Within r²SCAN on r²SCAN+rVV10 geometries, a surface Cu atom (bonded to H and 9 Cu, and to Si of the adsorbate; 0.1 Å above the adsorbate-free surface's top heavy atom) beside reacted SiH3(NiPr2) (split into C6H16NSi (on Cu) and H (on Cu)) on Cu(111) (clean surface) (coverage 1.14 × 10¹⁴ cm⁻²) (remark: other products may be lower) is found to have a ground-state Bader charge of Cu of 0.04 e and a Bader charge on Cu in the core-hole state, including the charge of the hole of 0.55 e.